Computed values

Compound & Space group & System & Theory & Remark & Result & observed \\
\hline
Y3Sc3FeSb2 & Amm2 & +1% uniaxial strain parallel to [010] & LAK & - & DOS within ~0.2 eV of EF 0.885 states/eV per atom & - \\
gamma-CuTi-type ZrAg & - & - & r2SCAN & - & DOS within ~0.2 eV of EF 0.540 states/eV per atom; mean carrier speed at the Fermi energy 5.038 10⁵ m/s & - \\
TiMo3C4 & C2/m & -1% isotropic strain within the (001) plane & PBEsol & - & DOS within ~0.2 eV of EF 0.445 states/eV per atom; energy relative to the unstrained structure 4.753 meV/atom; direction-averaged in-plane stress σip (positive for tension) -7.305 GPa & - \\
TiSSe & - & ultrathin sheet, both in-plane lattice constants changed by -2.4% & LDA & - & DOS within ~0.2 eV of EF 0.332 states/eV per atom; energy relative to the unstrained structure 11.10 meV/atom; average in-plane stress (tensile positive) -2.258 N/m & - \\
HfTiSiGe & Pm & - & PBEsol & - & DOS within ~0.2 eV of EF 0.333 states/eV per atom & - \\
TaMo3N4 & P-3m1 & - & PBE & - & DOS within ~0.2 eV of EF 0.382 states/eV per atom & - \\
ReMoO6 & Amm2 & - & PBE & - & DOS within ~0.2 eV of EF 0.183 states/eV per atom & - \\
Sr2PH & P4/mmm & - & r2SCAN & - & DOS within ~0.2 eV of EF 0.029 states/eV per atom & - \\
GaAlBi2 & P3m1 & +3% biaxial strain in the (0001) plane & r2SCAN & - & DOS within ~0.2 eV of EF 0.045 states/eV per atom & - \\
TaNb2N3 & Cm & +0.75% uniaxial strain parallel to [010] & PBEsol & - & DOS within ~0.2 eV of EF 0.090 states/eV per atom; energy relative to the unstrained structure 0.825 meV/atom; σ_uniaxial (tensile > 0) 3.654 GPa & - \\
LiInAuSn & F-43m & - & PBEsol & - & DOS within ~0.2 eV of EF 0.447 states/eV per atom & - \\
Ru2PAs & Pmc21 & - & TPSS & - & DOS within ~0.2 eV of EF 0.531 states/eV per atom & - \\
Au2P & Fd-3m & - & PBE & - & DOS within ~0.2 eV of EF 0.283 states/eV per atom & - \\
Sn3C2Ge & I-4m2 & +0.75% uniaxial strain along [110] & r2SCAN+D3(BJ) & doubtful & DOS within ~0.2 eV of EF 0.069 states/eV per atom & - \\
TaNbCo6 & P-6m2 & - & PBE & - & DOS within ~0.2 eV of EF 0.913 states/eV per atom & - \\
HfTiN2 & P4/mmm & +2.4% [100]/[001] shear strain & r2SCAN & - & DOS within ~0.2 eV of EF 0.396 states/eV per atom; mean carrier speed at the Fermi energy 7.580 10⁵ m/s; energy relative to the unstrained structure 2.684 meV/atom; shear stress 3.510 GPa & - \\
LaY2 & P-6m2 & -1.2% uniaxial strain parallel to [11-20] & PBE & - & DOS within ~0.2 eV of EF 1.893 states/eV per atom; energy relative to the unstrained structure 0.789 meV/atom; σ_uniaxial (tensile > 0) -0.596 GPa & - \\
SnRuAs2 & R3m & at 2 GPa & WC & - & DOS within ~0.2 eV of EF 0.571 states/eV per atom; mean carrier speed at the Fermi energy 4.854 10⁵ m/s & - \\
K2CuMnF6 & Fm-3m & - & PW91 & - & DOS within ~0.2 eV of EF 0.174 states/eV per atom; spin polarization near EF 100 %; maximum spin magnetic moment on a single atom 4.062 Bohr magnetons & - \\
AlCu & R-3m & +2.4% isotropic strain within the (10-10) plane & PBEsol & - & DOS within ~0.2 eV of EF 0.330 states/eV per atom & - \\
tetrataenite (FeNi) & - & - & LDA (VWN) & - & DOS within ~0.2 eV of EF 0.685 states/eV per atom; mean carrier speed at the Fermi energy 4.305 10⁵ m/s; spin polarization near EF -39.53 %; maximum spin magnetic moment on a single atom 2.593 Bohr magnetons & Fe0.5Ni0.5 (alloy, Fm-3m): ordered moment 2.54 μB (single crystal, for Fe, 300 K, disordered, neutron scattering) \\
Ba2FeVO6 & Pmm2 & -0.8% uniaxial strain along [100] & LDA & - & DOS within ~0.2 eV of EF 0.266 states/eV per atom; spin polarization near EF -41.06 %; maximum spin magnetic moment on a single atom 3.179 Bohr magnetons & - \\
NiAs-type CrTe & P63/mmc & - & revTPSS & - & DOS within ~0.2 eV of EF 0.468 states/eV per atom; mean carrier speed at the Fermi energy 3.896 10⁵ m/s; spin polarization near EF 62.40 %; maximum spin magnetic moment on a single atom 3.759 Bohr magnetons & ordered moment 2.45 μB (NiAs type, for Cr) \\
SrCaAl2O6 & P4/mmm & +1.5% uniaxial strain along [001], other dimensions held & PBEsol & - & DOS within ~0.2 eV of EF 0.640 states/eV per atom & - \\
Pt2GeSi & Pmn21 & - & PBE & - & DOS within ~0.2 eV of EF 0.251 states/eV per atom & - \\
NbW & Cmmm & - & r2SCAN & - & DOS within ~0.2 eV of EF 0.644 states/eV per atom; mean carrier speed at the Fermi energy 7.269 10⁵ m/s & - \\
SnCdTe2 & P-6m2 & at 4 GPa & rev-vdW-DF2 & - & DOS within ~0.2 eV of EF 0.481 states/eV per atom & - \\
Ba3Ca2Bi3 & P-4m2 & - & PBE+D3(BJ) & - & DOS within ~0.2 eV of EF 0.628 states/eV per atom & - \\
ε-elemental iron & - & +3.38% [1-100]/[11-20] shear strain & r2SCAN & - & DOS within ~0.2 eV of EF 1.116 states/eV per atom; mean carrier speed at the Fermi energy 3.963 10⁵ m/s & - \\
Ta (elemental tantalum) & Fm-3m & - & r2SCAN & - & DOS within ~0.2 eV of EF 1.106 states/eV per atom; mean carrier speed at the Fermi energy 5.824 10⁵ m/s & - \\
FePd (iron palladium) & R-3m & under biaxial strain of -3% in the (10-10) plane, other dimensions fixed & PBE & - & DOS within ~0.2 eV of EF 0.867 states/eV per atom; mean carrier speed at the Fermi energy 3.837 10⁵ m/s; spin polarization near EF -69.97 %; maximum spin magnetic moment on a single atom 2.935 Bohr magnetons; energy relative to the unstrained structure 33.82 meV/atom; direction-averaged in-plane stress σip (positive for tension) -14.02 GPa & unstrained FePd (CuAu (L1_0) type, ordered, P4/mmm): ordered moment 2.9 μB (for Fe, extrapolated to 0 K, neutron diffraction and magnetization) \\
HfTiSi4 & F222 & at 5 GPa & PBEsol & - & DOS within ~0.2 eV of EF 0.344 states/eV per atom & - \\